DFT results

PBEsol run on BeCdZn2Se4 [Pmm2] finished: CBM effective mass = 0.12 mₑ
r²SCAN run on CaH4S2Br2 [C2/m] finished: CBM effective mass = 0.81 mₑ
r²SCAN run on Cs2SrSnTe4 [I-42m] finished: CBM effective mass = 0.49 mₑ
r²SCAN run on CaPb4S5 [Immm] finished: CBM effective mass = 0.28 mₑ
LAK run on SrSbBiO6 [P312] finished: CBM effective mass = 0.45 mₑ
LDA run on Cu2ZnI2Cl2 [Cmm2] finished: CBM effective mass = 0.24 mₑ
PBEsol run on MgB2C2 [I4/mcm] finished: CBM effective mass = 0.27 mₑ
PBEsol run on Cs2Na2OAt2 [I4/mmm] finished: CBM effective mass = 0.25 mₑ
r²SCAN run on CsVOBr2Cl2 [C2] (remark: doubtful) finished: CBM effective mass = 4.76 mₑ
r²SCAN run on CsRbCdBe2O4 [Cm] finished: CBM effective mass = 0.41 mₑ
r²SCAN run on TeSeO6 [R-3], periodic 1/1 multilayer finished: CBM effective mass = 0.49 mₑ
mBEEF run on CdAl4Sb4Te [R3m] finished: CBM effective mass = 0.19 mₑ
vdW-DF-cx run on RbCsO [F-43m] finished: CBM effective mass = 0.36 mₑ
r²SCAN+D3(BJ) run on CsNa2H3 [Immm] (remark: doubtful) finished: CBM effective mass = 0.51 mₑ
r²SCAN run on BaGe2O3 [Imma] finished: CBM effective mass = 0.40 mₑ
r²SCAN run on Cu2In2STe3 [C2] finished: CBM effective mass = 0.06 mₑ
vdW-DF3-opt2 run on Pb2ClF5 [I4mm] finished: CBM effective mass = 0.53 mₑ
mBJ run on CuAuZnGeS4 [I-4] finished: CBM effective mass = 0.23 mₑ
r²SCAN run on CsBaP [P4/nmm] finished: CBM effective mass = 0.31 mₑ
r²SCAN run on Li3AgSi2O6 [P21] finished: CBM effective mass = 0.56 mₑ
r²SCAN+D3(BJ) run on TaBiO5 [P4/n] finished: CBM effective mass = 0.50 mₑ
r²SCAN run on Mg2CdZn3S6 [P3m1] finished: CBM effective mass = 0.26 mₑ
TASK run on CsScO2 [P63/mmc] finished: CBM effective mass = 0.45 mₑ
mBEEF run on SrCa2Sb2 [P-3m1] finished: CBM effective mass = 0.65 mₑ